First-principles data

At the PBE0-D3(BJ)//ωB97X-D3(BJ) level, the gas-phase ion-pair formation e⁻ + MoCp(CO)(NO) → Mo(CO)(NO)⁺ + Cp⁻ + e⁻ (remark: not checked against measurements; the double hybrid and the other functionals disagree) shows a thermochemical threshold at 0 K of 9.84 eV.
According to r2SCAN+rVV10, a gain peak (mostly the rock of CH3 bonded to N; the higher in wavenumber of 2 such) in the infrared difference spectrum (after less before, reacting groups only, field normal to the surface, 20 cm-1 line width) of the step O-H* + SiMe3(NMe2) → O-SiMe2(NMe2)* + CH4 on amorphous SiO2 with 4.1 OH per nm² (1.5 nm² cell) (remark: such values missed their lab check in r2SCAN+rVV10; one small patch, and a learned potential made the glass; noisy force constants; the product may have lower forms) has a harm. freq. of 1285 cm⁻¹.
At the r2SCAN meta-GGA level, H interstitial in low-density amorphous InGaZnO4 (5.24 g/cm³) (number of atoms: 168, sample index: 6) (remark: a learned potential made the glass; the activation energy is too high, to judge by measurements) shows an effective long-range hopping barrier with the deepest site as energy zero, charge +1 of 1.45 eV.
According to r2SCAN meta-GGA, one F atom replacing one O atom in amorphous In-Ga-Zn oxide (In:Ga:Zn atomic ratio 10:1:1) (charge -1, as a fluoride ion, with two electrons trapped near it, with F bonded to In at 2.17 Å, In at 2.28 Å, In at 2.32 Å, In at 2.37 Å) (remark: a learned potential made the glass; in a larger cell the conduction band may take its electrons) has a wavenumber of the highest harmonic normal mode of the defect in a frozen host of 400 cm⁻¹ and a Bader effective charge of that F of -0.82 e.
According to optB88-vdW//rev-vdW-DF2, a (10-11)-oriented surface of hexagonal dipalladium silicide (Pd2Si) (P-62m, #189) (outer planes as cut: Pd/Pd/Pd/Pd at depths of 0.0/0.5/0.8/1.1 Å) (remark: not checked against measurements) has an E_surf (at mid-range chemical potentials) of 2.02 J m⁻².
At the r2SCAN meta-GGA level, Al-La divacancy in Al2La (Fd-3m) (remark: not checked against measurements) shows a volume of migration of 3.4 Å3, a Vineyard prefactor of 11 THz and a magnitude of the imaginary frequency at the saddle point of 3.4 THz.
At the ωB97M-V//ωB97X-D3(BJ) level, gaseous Nb(NH2)2 (name: diamidoniobium) shows a spin multiplicity of the lowest electronic state of 4.
At the transition-state theory on ωB97M-V//r2SCAN+rVV10 level, the reaction O-H* + Mo(NtBu)2(NMe2)2 → O-Mo(NtBu)2(NMe2)* + HNMe2 (Mo(NtBu)2(NMe2)2 = bis(tert-butylimido)bis(dimethylamido)molybdenum) at a full inhibitor layer of (dimethylamino)trimethylsilane (bound by SiMe3(NMe2) + H* → SiC3H9* + C2H7N; 2.7 per nm²), less one molecule per cell, on non-crystalline Al2O3 with 7.2 surface OH groups per square nanometer (surface cell area 1.11 nm², p = 10 Pa) (remark: not checked against measurements; a surface atom is drawn up, over an unknown barrier; crowded by its periodic images; from a constrained structure, not a true saddle; one patch of a glass that a learned potential made; the slab has a lower form; the true top may be higher; with estimated vibrations) shows a log10 of the net rate per site in s⁻¹ at 150 °C, ignoring competing reactions of 0.0, a log10 of the net rate per site in s⁻¹ at 250 °C, ignoring competing reactions of -1.1 and a log10 of the net rate per site in s⁻¹ at 350 °C, ignoring competing reactions of -1.8.
At the scalar-relativistic CCSD(T) level, an isolated system of one neutral xenon atom and one neutral barium atom (zero of energy at infinitely separated atoms, lowest electronic state obtained) (remark: not checked against measurements) shows an E_int at R = 4 Å of 0.095 eV and an E_int at R = 4.4 Å of 0.037 eV.
At the optB88-vdW//rev-vdW-DF2 level, the reaction TaCp(CO)* → Ta(Cp)* + CO* on Al-terminated Al3Ta(110) (remark: this method puts whole depositions too far uphill) shows a reaction energy E_rxn, non-interacting separate adsorbates of 1.17 eV.
At the r2SCAN-D4//ωB97X-D3(BJ) level, the gas-phase dissociative ionization e⁻ + AsO(OH)2 → AsO(OH) + OH⁺ + 2 e⁻ (remark: not checked against measurements) shows a thermochemical threshold at 0 K of 14.67 eV.
According to rev-vdW-DF2, Al(Me-amd)(CH3) adsorbed on Ni(111) (Me-amd: N,N'-dimethylacetamidinate) has a sum of net atomic Bader charges over the adsorbate of 0.40 e, a ΔΦ upon adsorption (1 adsorbate per 0.85 nm²) of -1.32 eV and a highest unscaled harmonic adsorbate frequency ω_max of 3039 cm⁻¹.
At the harmonic transition-state theory on r2SCAN+rVV10//rev-vdW-DF2 level, the reaction AlFI* → AlF* + I* on Al/Co-terminated CoAl(110) (remark: the same calculation in rev-vdW-DF2 missed its lab check on barriers; the slab's lower magnetic state isn't used) shows a base-10 logarithm of the per-site reverse rate constant in s⁻¹ at 300 °C and unit coverages of 9.2.
According to TASK, H_i near the a-HfO2/a-InGaZn4O7 interface (0.5 Å deep in the amorphous InGaZn4O7 measured from interface #2, number of bonds: 1 to O for charge +1 e, 2 to Zn for charge -1 e) (remark: one site in one model; one charge is only metastable; the glass itself may hold the carrier; its depth differs with its charge; the same calculation in HSE06 missed its lab check) has an ε(+1/-1) − E_VBM, a-InGaZn4O7 of 2.38 eV.
According to DFT-LDA, a 4-layer stack of InSe in AbbA BccB AbbA BccB stacking (sites lettered from the bottom, anions in capitals, in an applied vertical field D/ε0, positive upward, atoms held fixed, steps are vacuum above minus below, without the applied field's own drop) (remark: not checked against measurements) has a potential step ΔV under a vertical field of -2 V/nm of -5881.1 mV, a potential step ΔV under a vertical field of -1 V/nm of -2945.0 mV, a potential step ΔV under a vertical field of -0.4 V/nm of -1185.5 mV, a potential step ΔV under a vertical field of 0 V/nm of -12.6 mV, a potential step ΔV under a vertical field of 0.4 V/nm of 1160.5 mV and a potential step ΔV under a vertical field of 1 V/nm of 2920.0 mV.
At the transition-state theory on optB88-vdW//r2SCAN+rVV10 level, the reaction N-H* + HfCpCl3 → N-Hf(C5H5)Cl2* + HCl (HfCpCl3 = trichloro(cyclopentadienyl)hafnium) on NH2/NH3-terminated AlN(0001), with NH2 on 3/4 and NH3 on 1/4 of the topmost Al atoms (surface cell area 1.00 nm², p = 10 Pa) (remark: r2SCAN+rVV10 missed its lab check on sticking probabilities; the adsorbed by-product has given its proton to another atom; the polar slab has an unscreened field) shows a log10 of the net rate per site in s⁻¹ at 150 °C, ignoring competing reactions of -8.2, a log10 of the net rate per site in s⁻¹ at 250 °C, ignoring competing reactions of -7.2, a log10 of the net rate per site in s⁻¹ at 350 °C, ignoring competing reactions of -6.5 and a log10 of the net rate per site in s⁻¹ at 450 °C, ignoring competing reactions of -6.0.